Simulation summary

Crystal & Symmetry & System & Theory & Remark & Result \\
\hline
Mg$_{4}$MnSe$_{2}$Te$_{3}$ & #44 & - & DFT-HSE06 & not the ground state & lowest optical phonon at the zone centre (negative if imaginary) 39.73 cm⁻¹ \\
CdSiN$_{2}$ & #122 & 10 GPa & DFT-r2SCAN & - & lowest optical phonon at the zone centre (negative if imaginary) 133.5 cm⁻¹; mean electronic relative permittivity 5.229; long-wavelength refractive index (mean over directions) 2.287; birefringence (extraordinary less ordinary index) -0.060 \\
Al$_{3}$P$_{2}$As & #119 & - & Hartree-Fock & - & lowest optical phonon at the zone centre (negative if imaginary) 140.4 cm⁻¹ \\
In$_{3}$Ga & #221 & keeping the Mg$_{3}$Ga lattice & DFT-r2SCAN & - & lowest optical phonon at the zone centre (negative if imaginary) 71.43 cm⁻¹ \\
KBrF$_{2}$ & #194 & - & DFT (LDA) & - & lowest optical phonon at the zone centre (negative if imaginary) -27.48 cm⁻¹; mean electronic relative permittivity 2.363; long-wavelength refractive index (mean over directions) 1.537; birefringence (extraordinary less ordinary index) 0.212 \\
HfBi$_{2}$ & #129 & - & DFT-HSE06 & - & lowest optical phonon at the zone centre (negative if imaginary) 47.91 cm⁻¹ \\
RhIn$_{2}$ & #225 & - & DFT-r2SCAN & - & lowest optical phonon at the zone centre (negative if imaginary) 142.3 cm⁻¹ \\
MgIr$_{2}$Sn$_{2}$ & #164 & - & DFT-HSE06 & - & lowest optical phonon at the zone centre (negative if imaginary) 82.24 cm⁻¹ \\
PbSnS2 & P4/mmm & - & DFT-HSE06 & - & lowest optical phonon at the zone centre (negative if imaginary) -131.5 cm⁻¹ \\
Ba$_{2}$MgS$_{3}$ & #164 & keeping the Sr$_{2}$MgS$_{3}$ lattice & DFT-HSE06 & - & lowest optical phonon at the zone centre (negative if imaginary) 82.79 cm⁻¹ \\
AlBN2 & Cm & +0.75% biaxial strain in the (001) plane & rev-vdW-DF2 & - & lowest optical phonon at the zone centre (negative if imaginary) 243.5 cm⁻¹; mean lattice thermal conductivity at 300 K 182.5 W/(m K); mean lattice thermal conductivity at 300 K with a single isotope of each element 188.2 W/(m K) \\
Y$_{4}$AsS$_{3}$ & #139 & - & DFT-HSE06 & - & lowest optical phonon at the zone centre (negative if imaginary) 97.92 cm⁻¹ \\
Na$_{6}$OSe$_{2}$ & #164 & keeping the Na$_{6}$OTe$_{2}$ lattice & DFT-PBEsol & - & lowest optical phonon at the zone centre (negative if imaginary) -63.41 cm⁻¹ \\
Ni$_{2}$AuCd & #123 & - & DFT-PBEsol & - & lowest optical phonon at the zone centre (negative if imaginary) 87.17 cm⁻¹ \\
MgCd$_{2}$ZnS$_{4}$ & #156 & - & DFT-PBEsol & - & lowest optical phonon at the zone centre (negative if imaginary) 34.89 cm⁻¹; mean electronic relative permittivity 5.627; mean lattice thermal conductivity at 300 K 7.923 W/(m K); lattice thermal conductivity across the c axis at 300 K 8.918 W/(m K); mean lattice thermal conductivity at 300 K with a single isotope of each element 8.168 W/(m K); long-wavelength refractive index (mean over directions) 2.372 \\
Al$_{4}$SeS$_{3}$ & #8 & - & r2SCAN+D3(BJ) & - & lowest optical phonon at the zone centre (negative if imaginary) 75.23 cm⁻¹ \\
Zr$_{3}$GeO$_{8}$ & #47 & - & DFT-r2SCAN & - & lowest optical phonon at the zone centre (negative if imaginary) 67.70 cm⁻¹; mean electronic relative permittivity 4.694; long-wavelength refractive index (mean over directions) 2.167 \\
CdZn$_{6}$S$_{7}$ & #160 & - & DFT-PBEsol & - & lowest optical phonon at the zone centre (negative if imaginary) 31.86 cm⁻¹; mean electronic relative permittivity 6.173; mean lattice thermal conductivity at 300 K 13.63 W/(m K); lattice thermal conductivity across the c axis at 300 K 15.40 W/(m K); lattice thermal conductivity along the c axis at 300 K 10.11 W/(m K); mean lattice thermal conductivity at 300 K with a single isotope of each element 14.72 W/(m K) \\
YCrF$_{6}$ & #148 & -4.5% biaxial strain parallel to (0001), zero out-of-plane strain & PBE0 & - & lowest optical phonon at the zone centre (negative if imaginary) 82.23 cm⁻¹ \\
chalcopyrite CuGaS$_{2}$ & - & -1% [110] uniaxial strain & DFT-PBEsol & - & lowest optical phonon at the zone centre (negative if imaginary) 83.67 cm⁻¹ \\
SnPtO$_{4}$ & #10 & - & MACE-MPA-0 (machine-learned potential) & doubtful & lowest optical phonon at the zone centre (negative if imaginary) 47.03 cm⁻¹ \\
CsInMo$_{2}$O$_{8}$ & #164 & keeping the RbInMo$_{2}$O$_{8}$ lattice & DFT-PBEsol & - & lowest optical phonon at the zone centre (negative if imaginary) -51.59 cm⁻¹ \\
Sc$_{2}$CdIn & #225 & - & DFT-HSE06 & - & lowest optical phonon at the zone centre (negative if imaginary) 117.8 cm⁻¹ \\
Ca$_{2}$Mg$_{2}$SiGe & #26 & keeping the Sr$_{2}$Mg$_{2}$SiGe lattice & DFT-PBEsol & - & lowest optical phonon at the zone centre (negative if imaginary) 91.50 cm⁻¹ \\